First-principles data

crystal  case  method  remark  effective coordination number of O  mean bond length of O [Å]
polar orthorhombic (Pca21) Hf0.5Zr0.5O2 with Sr on 3.12% of the cation sites and compensating vacancies on 1.56% of the O sites  clamped to the polar phase's (111) plane at +3% biaxial strain, in its own lowest orientation, one quasi-random Zr16Hf15SrO63 cell  r²SCAN+rVV10  -  3.2  2.147
Ba-doped monoclinic Hf0.25Zr0.75O2 (P21/c) with Ba on 3.12% of cation sites and charge-compensating vacancies on 1.56% of O sites  zero stress, one Zr24Hf7BaO63 special quasirandom structure (SQS)  r²SCAN+rVV10  -  3.4  2.138
lanthanum-doped Hf0.5Zr0.5O2 in the polar Pca2_1 phase, La on 12.5% of cation sites with compensating V_O on 3.12% of O sites  0% biaxial strain relative to the polar phase's (111) plane, lowest-energy orientation for this phase, one Hf14Zr14La4O62 SQS cell  r²SCAN+rVV10  -  3.2  2.145
non-polar orthorhombic (Pbcn) HfO2 with La on 6.25% of the cation sites and Nb on 6.25% of the cation sites  clamped to the polar phase's (001) plane at -2% biaxial strain, in its own lowest orientation, one quasi-random Hf28La2Nb2O64 cell  r²SCAN+rVV10  -  2.8  2.081
tetragonal polymorph of HfO2 (P42/nmc) with 6.25% of its cation sites taken by La and 6.25% by P  zero stress, one Hf28La2P2O64 special quasirandom structure (SQS)  r²SCAN+rVV10  the tetragonal cell is distorted, and is tetragonal only on average  2.9  2.057
antipolar orthorhombic (Pbca) Hf0.25Zr0.75O2 with Al on 12.5% of the cation sites and compensating vacancies on 3.12% of the O sites  stress-free, one quasi-random Zr21Hf7Al4O62 cell  r²SCAN+rVV10  -  3.3  2.101
polar orthorhombic HfO2 (space group Pca2_1) with 6.25% of the cations replaced by Mg and 6.25% by Mo  zero stress, one Hf28Mg2Mo2O64 special quasirandom structure (SQS)  r²SCAN+rVV10  -  3.3  2.107
polar orthorhombic (Pca21) Hf0.5Zr0.5O2 with Sc on 12.5% of the cation sites and compensating vacancies on 3.12% of the O sites  clamped to the polar phase's (111) plane at -2% biaxial strain, in its own lowest orientation, one quasi-random Hf14Zr14Sc4O62 cell  r²SCAN+rVV10  the best-oriented polar phase is strongly distorted  3.5  2.127